First-principles data

crystal; system; functional; remark; highest Γ-point phonon frequency [cm⁻¹]
PbGa2Te4; sheet; PBEsol; without LO-TO splitting; 187